Simulation summary

[DFT (LDA)] hexagonal Mg₆In₂Ga(101̄0) slab (P6̄2m), 20.8 Å thick (remark: doubtful: it includes the strain energy of another functional's geometry): surface energy = 0.72 J/m²
[DFT-r2SCAN] orthorhombic Ba₃Au₄(010) slab (Immm), 11.7 Å thick: surface energy = 0.60 J/m²
[DFT-r2SCAN] B20 nickel monosilicide(001) slab, 11.2 Å thick: surface energy = 0.89 J/m²
[DFT-PBEsol] tetragonal MgYSn₂(100) slab (I4/mmm), 9.0 Å thick: surface energy = 0.81 J/m²
[N12] Ag5Cu2 (C2/m), (100) surface, 4.7 Å film (remark: doubtful: it includes the strain energy of another functional's geometry): surface energy = 1.10 J/m²
[SevenNet-0 (machine-learned potential)] IrCo2Pt (R-3m), (11-20) surface, 5.3 Å film: surface energy = 2.50 J/m²
[PET-OMat-S (machine-learned potential)] TiVGe (I4/mmm), (001) surface, 20.8 Å film: surface energy = 1.51 J/m²
[r2SCAN+SOC] orthorhombic Ca₂Pt₂Ge(100) slab (Fdd2), 7.3 Å thick (remark: doubtful: it includes the strain energy of another functional's geometry): surface energy = 1.24 J/m²
[DFT-HSE06] monoclinic Cr₂ZrS₄(001) slab (C2/m), 5.4 Å thick (remark: doubtful: it includes the strain energy of another functional's geometry): surface energy = 0.48 J/m²
[PET-MAD-S 1.6 (machine-learned potential)] rhombohedral Ca₂Mg₄Zn(0001) slab (R3̄m), 22.2 Å thick: surface energy = 0.62 J/m²
[r2SCAN+rVV10] orthorhombic Fe₂Pt₃(100) slab (Fdd2), 9.2 Å thick (remark: doubtful: it includes the strain energy of another functional's geometry): surface energy = 1.88 J/m²
[DFT-r2SCAN] tetragonal In₂GaAlTe₄(100) slab (I4̄2m), 12.4 Å thick: surface energy = 0.17 J/m²
[PET-OMat-S (machine-learned potential)] tetragonal TaW₄Mo₄(100) slab (I4/mmm), 18.9 Å thick: surface energy = 3.51 J/m²
[BEEF-vdW] monoclinic calcium metavanadate(110) slab (C2/c), 14.0 Å thick (remark: doubtful: it includes the strain energy of another functional's geometry): surface energy = 0.39 J/m²
[DFT (LDA)] Mg2ZrIr3 (Cmmm), (010) surface, 20.1 Å film (remark: doubtful: it includes the strain energy of another functional's geometry): surface energy = 2.43 J/m²
[DFT (LDA)] monoclinic zinc molybdate(110) slab (P2/c), 10.8 Å thick (remark: doubtful: it includes the strain energy of another functional's geometry): surface energy = 0.88 J/m²
[r2SCAN+SOC] rhombohedral Ta₂W₂Mo(0001) slab (R3̄m), 13.7 Å thick: surface energy = 3.51 J/m²
[DFT-HSE06] tetragonal Mn₂AlSi(100) slab (I4/mmm), 7.5 Å thick (remark: doubtful: it includes the strain energy of another functional's geometry): surface energy = 0.88 J/m²
[DFT-r2SCAN] PtO2 (Pa-3), (001) surface, 12.3 Å film: surface energy = 1.79 J/m²
[DFT-r2SCAN] tetragonal Cu₂InAlSe₄(100) slab (I4̄2m), 8.5 Å thick (remark: doubtful: it includes the strain energy of another functional's geometry): surface energy = 0.76 J/m²
[HSE12s] tetragonal YIrSi₃(100) slab (I4mm), 4.2 Å thick (remark: doubtful: it includes the strain energy of another functional's geometry): surface energy = 1.52 J/m²
[DFT (LDA)] cubic MgTaIrZn(110) slab (F4̄3m), 13.3 Å thick (remark: doubtful: it includes the strain energy of another functional's geometry): surface energy = 2.01 J/m²
[DFT-PBEsol] ScS (P63/mmc), (11-20) surface, 9.0 Å film: surface energy = 1.26 J/m²
[PET-OMAD-S (machine-learned potential)] hexagonal MgV₄GaC₂(112̄0) slab (P6̄m2), 5.8 Å thick: surface energy = 2.67 J/m²
[PET-MAD-S 1.6 (machine-learned potential)] monoclinic La₂AlSi(010) slab (P2₁/m), 12.2 Å thick: surface energy = 1.06 J/m²
[DFT-r2SCAN] Pt8Ni (I4/mmm), (100) surface, 16.5 Å film (remark: doubtful): surface energy = 2.14 J/m²
[PET-OMat-S (machine-learned potential)] rhombohedral Cd₃Hg₂S₂Te₃(112̄0) slab (R3m), 8.8 Å thick: surface energy = 0.11 J/m²
[PET-MAD-S 1.6 (machine-learned potential)] Sc4CSn2 (I4/mmm), (001) surface, 22.2 Å film: surface energy = 0.78 J/m²
[MACE-MPA-0 (machine-learned potential)] orthorhombic strontium orthosilicate(010) slab (Fddd), 12.7 Å thick: surface energy = 1.15 J/m²
[DFT-PBEsol] rhombohedral InAl₃As₂Sb₂(112̄0) slab (R3m), 6.4 Å thick: surface energy = 0.65 J/m²
[DFT-r2SCAN] LiVTiSe4 (Cm), (010) surface, 8.7 Å film (remark: doubtful: it includes the strain energy of another functional's geometry): surface energy = 0.51 J/m²
[DFT-r2SCAN] TiAl5 (C2/m), (010) surface, 12.8 Å film: surface energy = 0.90 J/m²